RPBE gives hcp-Ru STGB (112̄4)[11̄00] with C solute (areal solute density 1/0.65 nm⁻²) (remark: the same calculation in r2SCAN missed its lab check) an E_seg at the most stable segregation site, relative to an interstitial site in bulk Ru (negative if bound) of -1.26 eV. DFT (r2SCAN) predicts that O at the coincidence interface of Ru(0001) with β-Si3N4(0001) (substituting on the most open Ru site, one solute atom per 1.58 nm², matched at 25:3 surface cells, rotated by 30°, Si3N4 strained by 2.6% and 2.6%) (remark: not checked against measurements; an idealized interface, with no sites tried inside the Si3N4; the solute relaxes over 1 Å off that site) has a solute binding energy relative to an interstitial site in bulk Ru, negative if bound of -1.53 eV. DFT (PBEsol) predicts that H at the coincidence interface of Ru(0001) with bcc Ta(110) (one solute atom per 0.76 nm², matched at 6:5 surface cells, rotated by 19.5°, Ta strained by 0.2% and -1.8%) (remark: not checked against measurements; an idealized interface, with no sites tried inside the Ta) has an E_seg at the most stable segregation site, relative to an interstitial site in bulk Ru (negative if bound) of -0.52 eV. DFT (r2SCAN) gives interfacial C at coincident Ru(0001)/TaN(0001) (WC type, N-terminated) (most favourable interstitial site, a single solute atom per 1.01 nm², 16:13 in-plane cell ratio, misoriented by 13.9°, TaN strained 2.2%/2.2%) (remark: not checked against measurements; an idealized interface, with no sites tried inside the TaN) a solute binding energy relative to an interstitial site in bulk Ru, negative if bound of -0.62 eV. RPBE predicts that B at the coincidence interface of Ru(0001) with N-terminated TiN(111) (one solute atom per 1.01 nm², matched at 16:13 surface cells, rotated by 13.9°, TiN strained by 0.3% and 0.3%) (remark: not checked against measurements; an idealized interface, with no sites tried inside the TiN) has an E_seg at the most stable segregation site, relative to an interstitial site in bulk Ru (negative if bound) of -0.72 eV. DFT (r2SCAN) gives interfacial C at coincident Ru(0001)/low-quartz SiO₂(0001) (O-terminated) (most favourable interstitial site, a single solute atom per 0.82 nm², 13:4 in-plane cell ratio, misoriented by 13.9°, SiO₂ strained -0.9%/-0.9%) (remark: not checked against measurements; an idealized interface, with no sites tried inside the SiO2) a solute binding energy relative to an interstitial site in bulk Ru, negative if bound of -1.15 eV. DFT (r2SCAN) predicts that interfacial H in the Ru(0001)/Ti(0001) coincidence cell (one impurity atom per 1.01 nm², near-coincidence match of 16:13 surface cells, in-plane rotation 13.9°, misfit accommodated by straining the titanium 2.2% and 2.2%) (remark: not checked against measurements; an idealized interface, with no sites tried inside the Ti) has an E_seg at the most stable segregation site, relative to an interstitial site in bulk Ru (negative if bound) of -1.08 eV. RPBE predicts that O at the coincidence interface of Ru(0001) with Si-terminated 3C-SiC(111) (one solute atom per 0.76 nm², matched at 4:3 surface cells, rotated by 30°, SiC strained by 1.4% and 1.4%) (remark: not checked against measurements; an idealized interface, with no sites tried inside the SiC) has an E_seg at the most stable segregation site, relative to an interstitial site in bulk Ru (negative if bound) of -2.59 eV.